Computed values

Task: estimate the optB88-vdW//rev-vdW-DF2 result for the reaction Mo(N(CH3)2)4* → Mo(N(CH3)2)3* + N(CH3)2* on Si-terminated tetragonal MoSi2(112) precovered with 3.6 N(CH3)2 per nm² (surface cell area 1.65 nm²) (remark: the same calculation in rev-vdW-DF2 missed its lab check on clean surfaces' barriers; DFT didn't follow the whole path).
Answer: activation barrier from the adsorbed reactant 2.31 eV and energy of the transition state relative to the gas-phase reactant 1.33 eV

Task: estimate the RPBE//rev-vdW-DF2 result for BH3(ads) → BH2(ads) + H(ads) on Mo(110) at a B precoverage of 23.2 nm⁻² (surface cell area 1.12 nm²).
Answer: activation barrier from the adsorbed reactant 0.10 eV, energy of the transition state relative to the gas-phase reactant -1.42 eV and energy of the transition state less that on the clean surface, both relative to the gas 0.67 eV